[HSE06@PBE] zinc-blende ZnSe (space group F4̄3m): computed energy gap = 2.12 eV; vs expt.: band gap = 2.58 eV (298 K, direct)
[EAM (force field)] L12 AlCu3 (space group Pm-3m), (111) surface, 8.5 Å film: surface formation energy = 1.39 J/m2
[optB88-vdW] MoSn₂ (space group P6₂22) (remark: doubtful: it includes the strain energy of another functional's geometry): formation enthalpy = 0.24 eV/atom
[HSE06@PBE] thallium hexachlorostannate (Tl₂SnCl₆) (space group Fm3̄m), (111) surface plane, 5.9 Å thick: CBM depth below vacuum = 4.30 eV
[MACE-MPA-0 (machine-learned potential)] ordered Mg₀.₂Zn₀.₈O (space group I4̄): bulk modulus B0 = 127 GPa
[LDA] (100)-oriented rutile vanadium dioxide surface (space group P4₂/mnm), 4.5 Å thick: work function φ = 5.66 eV; vs expt.: VO2 (P21/c): work function = 4.81 eV
[PBEsol] ordered Hf₀.₅Ti₀.₅N (space group P3̄m1), C_N, 12.5% C-doped: mean density of states in a window of roughly ±0.4 eV centred on EF = 0.349 states/eV per atom
[PET-MAD-S 1.6 (machine-learned potential)] Ti₂P (space group P6̄2m), neutral v_P (site 2 of 2), supercell size: 27 atoms, chemical potential limit: P-rich: ΔEf = 3.90 eV
[LDA (VWN)] copper(II) oxide (CuO) (space group P4₂/mmc): mean density of states in a window of roughly ±0.4 eV centred on EF = 0.577 states/eV per atom
[r²SCAN+D3(BJ)] TaSnS₄ (space group P2/m): formation enthalpy = -0.86 eV/atom
[PBEsol] ordered TiNiSi₀.₂₅Ge₀.₇₅ (space group P4̄3m): VRH shear modulus G = 93.09 GPa, polycrystalline Young's modulus (Hill) = 234.6 GPa, maximum zone-centre phonon frequency ω_max of the modelled cell = 363.6 cm^-1, excess enthalpy over a mechanical mixture of F4̄3m TiNiSi and F4̄3m TiNiGe = -0.213 meV atom⁻¹, polycrystalline Poisson's ratio ν (Hill average) = 0.260, polycrystalline P-wave velocity = 6.669 km/s
[PBEsol] (111)-oriented Cu3Au-type VIr₃ surface, 8.8 Å thick: mean density of states in a window of roughly ±0.2 eV centred on EF = 0.962 states/eV per atom
[PBEsol] NbTi3O8 (space group Cmmm): mean density of states in a window of roughly ±0.4 eV centred on EF = 0.485 states/eV per atom
[PET-OMat-S (machine-learned potential)] ordered PdAs₁.₅P₀.₅ (space group P1): formation enthalpy = -0.29 eV/atom
[LDA] CoAl, (110) film, about 8 Å thick, with Ga for the outermost Al: mean density of states in a window of roughly ±0.2 eV centred on EF = 0.721 states/eV per atom
[PET-OMat-S (machine-learned potential)] (001)-oriented IrCoGeSi surface (space group P2₁), 4.7 Å thick: surface formation energy = 1.14 J/m2